Calculated properties

## OH-terminated amorphous SiO₂ (4.1 OH nm⁻²), reaction O-H* + Zr(NMe2)4 → O-Zr(NMe2)3* + HNMe2 (first ligand exchange), lateral cell size 1.45 nm²
RPBE//r2SCAN+rVV10 results
remark: r2SCAN+rVV10 missed its lab check on barriers; a higher saddle may lie on the way; a lower path may exist; one patch of a glass that a learned potential made; other bonds change too; the saddle covers only a later part of the step
Ea from the initial state of the path: 0.40 eV
energy of the activated complex with the isolated reactants taken as zero: -0.24 eV
overall barrier for reaction and desorption, taken as the largest uphill energy difference from any earlier to any later state: 0.92 eV

## Ga vacancy near the interface of SiO₂ on polar Al₀.₂₅Ga₀.₇₅N, 0.8 Å into the Al0.25Ga0.75N from interface 1, the metal face, (0001), of Al0.25Ga0.75N against SiO2, at a site bonded to 3 N + 1 O
HSE06 results
remark: one site in one model; includes a wider rearrangement of the stack; not converged with the cell's size; this method missed its lab check
(-2/-3) charge transition level above the VBM of Al₀.₂₅Ga₀.₇₅N: 2.73 eV
CTL (-2/-3) depth below the Al₀.₂₅Ga₀.₇₅N CBM: 0.99 eV
ε(-2/-3) − E_VBM, a-SiO₂: 3.71 eV
separation between the amorphous SiO₂ conduction-band edge and the -2/-3 trap level, EC − Et: 3.77 eV

## reaction Pt(CH3)2(CO)2* → Pt(CH3)2(CO)* + CO* on Si-terminated PtSi(011) (axes b < a < c) precovered with 5.7 Cl per nm², lateral cell area: 1.58 nm²
r2SCAN+rVV10//rev-vdW-DF2 results
remark: the same calculation in rev-vdW-DF2 missed its lab check on clean surfaces' barriers; the surface itself rearranges
energy barrier for the surface reaction from the adsorbed initial state: 1.28 eV

## bare Mo(110), O atom (in Cl3OW; bonded to W, and to Mo of the surface) of reacted WOCl4 (split into Cl3OW (on Mo) and Cl (on Mo)), coverage 0.89 per nm²
r2SCAN ΔSCF on r2SCAN+rVV10 geometries results
remark: not checked against measurements; other products may be lower
O 1s BE shift (after adding the work function of the surface without adsorbates, reference: O attached to W in WOCl₄ vapor): -4.04 eV
O 1s BE shift, initial-state part (adsorbate-free surface WF added, reference: O bonded to W in gas-phase WOCl₄): -1.31 eV
electronic relaxation part of the work-function-corrected oxygen 1s XPS shift vs. O attached to W in WOCl₄ vapour (Φ of the adsorbate-free surface added): -2.73 eV

## Ru replacing Si at the coherent interface between C54-TiSi₂(001) and O-terminated α-quartz SiO₂(0001), minimum-energy site, area per solute 0.59 nm², surface cells matched 1:1, θ = 0.1°, ε(SiO₂) = -2.9% and -3.4%, a < b < c convention
r2SCAN results
remark: an idealized interface, with no sites tried inside the SiO2
d_min(Ru-Si) at the Ru solute: 2.27 Å
d_min(Ru-Ti) at the Ru solute: 2.52 Å
Bader charge of solute Ru: -1.08 e
Voronoi volume of the Ru solute: 14.6 Å^3

## 4H-carborundum, sulfur–boron defect pair (S_{C}–B_{Si}), 4H polytype, charge 0, spin 1/2, on the hexagonal site of C and the hexagonal site of Si, about Cs symmetry, nucleus: Si with 3 C at 1.83 to 1.84 Å and 1 S at 2.23 Å, with the most spin
HSE06 results
remark: the cell is far too small for this state; sensitive to the k-mesh
local spin population from Voronoi analysis: 0.127 electrons
Ns↑ − Ns↓ in the atom's PAW sphere: 0.004 electrons
p-orbital spin population in the atom's PAW sphere: 0.043 electrons
d-orbital spin population in the atom's PAW sphere: 0.009 electrons

## O adsorbed as a single atom on Rh(211) carrying 1.7 C5H4CH3 fragments/nm², lateral cell area: 1.78 nm²
r2SCAN+rVV10//rev-vdW-DF2 results
remark: the same calculation in rev-vdW-DF2 missed its lab check on clean surfaces; the layer has a lower arrangement that the search missed; the slab's lower magnetic state isn't used
formation energy with H₂O(g) and H₂(g) as reference states: 0.06 eV

## polar orthorhombic (Pca21) ZrO₂ with Al on 6.25% of the cation sites and Cl on 3.12% of the anion sites, zero stress, single Zr₃₀Al₂O₆₂Cl₂ SQS, single domain, axis 1 ∥ long axis, axis 3 ∥ P (fluorite reference)
HSE06 results
remark: not checked against measurements; uncertain, as one strain is very soft
d33: -2.7 pm/V
d31: -12.3 pm/V
d32: -2.5 pm/V
d15: -13.3 pm/V
d24: 4.0 pm/V

## cubic In₂O₃ (space group Ia-3) in which B replaces 3.12% of the In atoms (9.5×10²⁰ cm⁻³), ordered array of neutral impurities, 6 nearest-neighbor O, pure host's r2SCAN lattice, local symmetry 1, spin-orbit coupling neglected
r2SCAN results
remark: the same calculation in HSE06 missed its lab check; another form is close in energy, and other methods may prefer it; other states lie between the host-like edges
calculated change in the gap between the host-like VBM and CBM on doping: 0.016 eV

## SiH₃SiHSiH₃ on Mo₃Si(110) with Si termination and an Br precoverage of 7.4 per nm², lateral cell area: 1.35 nm²
rev-vdW-DF2 results
remark: this method missed its lab check on clean surfaces; the layer rearranges into a higher form than its reference, and a lower one may exist
formation energy with SiH₄(g) and H₂(g) as reference states: 0.57 eV

## gallium monoarsenide (GaAs), selenium–carbon defect pair (Se_{As}–C_{As}), global-minimum configuration found for each charge state
r2SCAN results
defect relaxation volume for q = 0: -24.1 Å^3
lowest (most negative or least positive) strain derivative of the formation energy among defect orientations, (001) biaxial tension, q = 0: 117 meV/%
upper bound over defect orientations of the formation energy change per unit tensile biaxial strain in the (001) plane, defect charge 0: 129 meV/%
minimum ∂E_form/∂ε over orientations, uniaxial tension along [110] with lateral relaxation, charge state 0: 51 meV/%
maximum ∂E_form/∂ε over orientations, uniaxial tension along [110] with lateral relaxation, charge state 0: 66 meV/%

## I-covered Ru(0001) at a coverage of 11.9 I atoms/nm², starting from the clean surface, reaction I(g) → I(surface), A = 0.76 nm² per surface cell
RPBE//r2SCAN+rVV10 results
remark: r2SCAN+rVV10 missed its lab check; a rebuilt layer, which a real surface needn't reach
mean ΔE_rxn from zero up to this coverage: -1.50 eV

## solid Ti(iPr-amd)2Cl2, hypothetical P21/c molecular crystal with 8 formula units in the primitive cell, packing taken from the Zr analog
rev-vdW-DF2 results
remark: this method missed its lab check on differences between like compounds; the crystal wasn't fully relaxed; this functional's sublimation energies depend on the pseudopotentials
static energy of sublimation ΔE_sub, phonons and molecular vibrations excluded: 137.0 kJ mol⁻¹
Δ_subH at 298 K (approximated by static Δ_subE − 2RT): 132.1 kJ mol⁻¹
negative of the intermolecular lattice energy: 153.5 kJ mol⁻¹
negative of the intramolecular strain energy in the crystal: -16.4 kJ mol⁻¹

## gas-phase dissociation Te(NEt2)(OH)⁻ → Te(OH) + NEt2⁻
ωB97M-V//ωB97X-D3(BJ) results
remark: not checked against measurements
ΔE of dissociation at 0 K: 1.88 eV

## exchange reaction Pt(CH₃)₂(CO)₂(g) + SiCl(CH₃)₃(g) → Pt(CH₃)Cl(CO)₂(g) + Si(CH₃)₄(g)
ωB97X-D3(BJ) results
entropy of activation at 298 K and 1 bar (singlet pathway, from separated reactants): -182.4 J/(mol K)
change in zero-point energy on going from the free reactants to the singlet transition state: 2.8 kJ mol⁻¹

## (Bi, Sc) co-substituted perovskite SrTiO₃ (2 Bi on Sr sites and 2 Sc on Ti sites per 8 formula units), one SQS supercell, zero stress, Cc symmetry, apc ≤ bpc ≤ cpc
PBEsol results
remark: the same calculation in PBEsol on the r2SCAN+rVV10 structure missed its lab check
ε∞ along a: 5.87
high-frequency relative permittivity ε∞ in the b direction: 5.75
ε∞ along c: 5.75

## a-Si:H supercell of composition H₁₂Si₁₀₈ (hydrogen atomic fraction 10%), reaction Si-Si + H2S → Si-SH + H-Si of one molecule with one Si-Si bond, d(Si–Si) = 2.29 Å for a single typical bond, attacked Si: 1 H, 3 Si, leaving Si: 4 Si at 103/113/123° to the bond
transition-state theory on r2SCAN+rVV10 results
remark: not checked against measurements; a learned potential made the glass; may be several orders of magnitude too high; the attacked bond doesn't fully break; no tunnelling or back reaction
log10 of the rate constant in s⁻¹ from the pre-reaction complex at 25 °C: -9.8

## amorphous In-Ga-Zn-O (In:Ga:Zn = 3:1:1), H atom (neighbours In at 1.84 Å (which has 5 O); nearest O at 2.74 and 2.79 Å; H at 2.05 Å) at an O vacancy holding two H (charge +2; as one H on metal and a hydroxyl; the missing O was bonded to 4 In; nearest metals In at 2.1 Å, In at 2.5 Å, In at 2.6 Å, In at 3.1 Å and In at 3.7 Å)
LAK on r2SCAN geometries results
remark: such values missed their lab check, which had only other elements; a learned potential made the glass
quadrupolar coupling C_Q(²H): 0.039 MHz
quadrupolar asymmetry: 0.20

## zinc-blende GaP (space group F-43m), N on P's site next to Si on Ga's site, in its lowest form at each charge
HSE06 results
remark: not checked against measurements
relaxation volume for q = -1, EF at the VBM: -19.9 Å^3
V_rel (q = -1, EF = CBM): -16.7 Å^3
biaxial strain coefficient of the defect formation energy ((001) plane, tensile positive), lowest value over all orientations, charge state -1, Fermi energy at the valence-band edge: 94 meV/%
maximum dE_f/dε over defect orientations for biaxial tensile strain in the (001) plane, q = -1, EF at the VBM: 186 meV/%
lowest slope of formation energy vs. tensile strain among defect orientations, uniaxial stress along [110], charge -1, Fermi level at the valence band maximum: -35 meV/%
upper limit over orientations of the formation energy vs. tensile strain slope, uniaxial stress along [110], charge -1, Fermi energy at the valence band edge: 127 meV/%

## neutral hydrolysis of the B–O bond of the borosilicate glass model cluster B(OH)₂–OSi(OH)₃ in water, 1 further explicit water, in pure water, associative path
ωB97M-V/SMD//B3LYP-D4 results
remark: this method missed its lab check
complexation free energy at 25 °C (reactant complex minus separated reactants): 12.6 kJ mol⁻¹
activation free energy from the separated reactants to the first transition state (B–O bond formation) at 25 °C: 40.3 kJ mol⁻¹
Gibbs free energy change for forming the intermediate adduct from the separated reactants at 25 °C: 39.1 kJ mol⁻¹
ΔG‡ of TS2 (B–O scission with 2 H transfers, 25 °C) measured from the separated reactants: 83.0 kJ mol⁻¹
Gibbs free energy of the product complex relative to the separated reactants at 25 °C: 16.5 kJ mol⁻¹

## GaN with dual cation substitution by Zn (4.17%) and Sn (4.17%) in the layered-hexagonal (h-BN-type) phase, layers held planar, fully relaxed, single Ga₄₄Zn₂Sn₂N₄₈ SQS
HSE06 on r2SCAN+rVV10 geometries results
remark: this method missed its lab check
calculated electronic band gap (counting any defect levels): 2.5 eV

## amorphous In-Ga-Zn-O (In:Ga:Zn = 1:2:1), Ga atom (bonded to 4 O; 3.58 Å from the defect) at an O vacancy (charge 0; the missing O was bonded to 1 In, 1 Ga and 1 Zn; nearest metals In at 1.3 Å, Ga at 1.7 Å, Zn at 3.2 Å, In at 3.4 Å and Zn at 3.5 Å)
r2SCAN results
remark: not checked against measurements; a learned potential made the glass; includes a lasting rearrangement of the glass; with the core hole its sign may differ
initial-state contribution to the Ga 1s binding energy shift from the average over Ga atoms in the defect-free film: 0.04 eV
initial-state contribution to the Ga 1s binding energy shift, referenced to the same atom with no defect present: 0.09 eV

## disilicon dinitride oxide (Si₂N₂O), recoiling N atom, sinoite structure, c < b < a, PKA bonded to 3 Si, 200-atom supercell, 0 K, recoil along [-0.82 0.89 1], 38° from the direction to a bonded neighbor, impact parameter 1.0 Å with the O atom 2.5 Å ahead, single trajectory, PKA energy 20.6 eV
PBEsol on r2SCAN geometries results
remark: not checked against measurements
trajectory maximum of E_pot − E_pot(perfect crystal): 15.49 eV

## Sb2Te3, recoiling Te atom, tetradymite structure, bonded to 3 Sb, 140-atom cell at 0 K, at r2SCAN+rVV10's lattice, kicked about 3° off [11-20], 42° from pointing at a bonded neighbour, on a line that passes 0.2 Å from the Te atom 4.3 Å ahead, one trajectory after a recoil of 8.29 eV
HSE06 on r2SCAN geometries results
remark: not checked against measurements
trajectory maximum of E_pot − E_pot(perfect crystal): 5.61 eV